180° polarization domain wall on the (010) plane of orthorhombic Hf₀.₇₅₀Zr₀.₂₅₀O₂ (space group No. 29, Pca2_1), opposite tetragonal pattern on the two sides, polar layers in registry, local Pbca structure, one random alloy configuration, 168-site supercell | r2SCAN on r2SCAN+rVV10 geometries (remark: not checked against measurements) | domain wall energy per unit area -26 mJ/m² | mean barrier for the wall to move one step, held flat, with oxygen staying in its cation tetrahedron 612 mJ/m²
the 180° domain wall on (010) in polar orthorhombic (Pca21) Hf0.944La0.028Ta0.028O2, with the tetragonal pattern kept and the polar layers in register, one random arrangement of 216 sites | LDA on r2SCAN+rVV10 geometries (remark: not checked against measurements; a layer may have turned towards the monoclinic phase) | domain wall energy per unit area 469 mJ/m²
(112̄0) 180° domain wall in wurtzite Al₀.₈₃₃Mg₀.₀₈₃Hf₀.₀₈₃N, {11-20} inversion domain boundary, 240 sites, one random draw of the alloy disorder | r2SCAN+rVV10 (remark: not checked against measurements) | domain wall energy per unit area 267 mJ/m² | average domain wall migration barrier per unit area for a one-step advance of a flat wall 232 mJ/m²
180° polarization domain wall on the (010) plane of orthorhombic ZrO₂ (space group No. 29, Pca2_1), Pbca-type wall, reversed tetragonal mode, unshifted polar layers, under +1.5% a-axis and 0% b-axis strain | HSE06 on r2SCAN+rVV10 geometries (remark: not checked against measurements) | domain wall energy per unit area 18.5 mJ/m²